- orthorhombic YCoSi2 (space group Cmcm), (111) top surface, current along [10-1], single crystal with fully diffuse surfaces: r2SCAN + a Boltzmann size-effect model (remark: not checked against measurements; its bulk resistivity comes from a calculation that missed its lab check) film resistivity ρ at t = 5 nm, T = 295 K 28.2 uOhm cm, film resistivity ρ at t = 10 nm, T = 295 K 22.9 uOhm cm, film resistivity ρ at t = 20 nm, T = 295 K 20.3 uOhm cm
- orthorhombic Pd3Be (space group Cmcm), (010) top surface, current along [100], single crystal with fully diffuse surfaces: r2SCAN + a Boltzmann size-effect model (remark: not checked against measurements; its bulk resistivity comes from a calculation that missed its lab check) film resistivity ρ at t = 5 nm, T = 295 K 7.58 uOhm cm, film resistivity ρ at t = 10 nm, T = 295 K 5.96 uOhm cm, film resistivity ρ at t = 20 nm, T = 295 K 4.96 uOhm cm
- LuCu2 (space group Imma), (111) top surface, current along [1-10], single crystal with fully diffuse surfaces: r2SCAN + a Boltzmann size-effect model (remark: not checked against measurements; its bulk resistivity comes from a calculation that missed its lab check) film resistivity ρ at t = 5 nm, T = 295 K 35.8 uOhm cm, film resistivity ρ at t = 10 nm, T = 295 K 27.2 uOhm cm, film resistivity ρ at t = 20 nm, T = 295 K 22.7 uOhm cm